Computed values

formula & symmetry & system & theory & remark & result \\
\hline
rutile HfO$_{2}$ & - & -2% uniaxial strain parallel to [100] & DFT (PBEsol) & - & strain energy per atom 2.154 meV per atom; uniaxial stress (tension positive) -2.626 GPa \\
antifluorite K$_{2}$Te & - & (110) biaxial strain, ε$_{∥}$ = +1%, ε$_{⊥}$ = 0 & DFT (PBE) & - & strain energy per atom 0.852 meV per atom; average in-plane stress (tensile positive) 0.290 GPa \\
TaVN2 & P-6 & +1.5% uniaxial strain along [1-100] & PET-OMAD-S (machine-learned potential) & - & strain energy per atom 2.450 meV per atom; uniaxial stress (tension positive) 5.175 GPa \\
trigonal C$_{3}$Ta$_{2}$Ti & No. 164 & -3.6% uniaxial strain parallel to [0001] & CHGNet 0.3.0 (machine-learned potential) & - & strain energy per atom 8.697 meV per atom; uniaxial stress (tension positive) -7.089 GPa \\
orthorhombic AsCo & No. 62 & (001) in-plane biaxial strain of +3% & SevenNet-l3i5 (machine-learned potential) & - & strain energy per atom 13.23 meV per atom; average in-plane stress (tensile positive) 5.245 GPa \\
tetragonal Cu$_{2}$NiZn & No. 123 & -1.5% uniaxial strain parallel to [001] & PET-OMAD-S (machine-learned potential) & - & strain energy per atom 0.898 meV per atom; uniaxial stress (tension positive) -1.651 GPa \\
monoclinic Al$_{3}$GaN$_{4}$ & No. 6 & (010) in-plane biaxial strain of -2% & MACE-MPA-0+D3(BJ) (machine-learned potential) & - & strain energy per atom 9.064 meV per atom; average in-plane stress (tensile positive) -6.749 GPa \\
2H-CuO$_{2}$Sc & No. 194 & (10$\bar{1}$0) biaxial strain, ε$_{∥}$ = +2.4%, ε$_{⊥}$ = 0 & PET-OMat-S+D3(BJ) (machine-learned potential) & - & strain energy per atom 17.22 meV per atom; average in-plane stress (tensile positive) 8.539 GPa \\
trigonal MgTe$_{3}$Zn$_{2}$ & No. 156 & (11$\bar{2}$0) in-plane biaxial strain of +1.6% & DFT (PBEsol) & - & strain energy per atom 3.614 meV per atom; average in-plane stress (tensile positive) 1.265 GPa \\
rhombohedral B$_{3}$Ca$_{3}$LiMgN$_{6}$ & No. 166 & (0001) in-plane biaxial strain of +2.4% & BLYP & - & strain energy per atom 8.427 meV per atom; average in-plane stress (tensile positive) 4.262 GPa \\
tetragonal AlCoCuW & No. 99 & +2% uniaxial strain parallel to [100] & MACE-MPA-0 (machine-learned potential) & - & strain energy per atom 2.330 meV per atom; uniaxial stress (tension positive) 2.690 GPa \\
monoclinic As$_{2}$Ga$_{5}$InN$_{4}$ & No. 8 & +1.5% uniaxial strain parallel to [010] & MACE-MPA-0 (machine-learned potential) & - & strain energy per atom 0.955 meV per atom; uniaxial stress (tension positive) 1.294 GPa \\
trigonal Te & - & -1% uniaxial strain parallel to [1$\bar{1}$00] & DFT-LDA & - & strain energy per atom 0.342 meV per atom; uniaxial stress (tension positive) -0.356 GPa \\
Nb3WO8 & P2/m & -3% uniaxial strain along [010] & DFT (PBE) & doubtful & strain energy per atom 9.730 meV per atom \\
tetragonal NbO$_{6}$RuSr$_{2}$ & No. 87 & (001) in-plane biaxial strain of +1.5% & MACE-MPA-0 (machine-learned potential) & - & strain energy per atom 3.882 meV per atom; average in-plane stress (tensile positive) 3.129 GPa \\
In2Ga2N3As & Pmm2 & +1.5% biaxial strain in the (100) plane, other dimensions held & DFT (PBEsol) & - & strain energy per atom 5.655 meV per atom; average in-plane stress (tensile positive) 3.828 GPa \\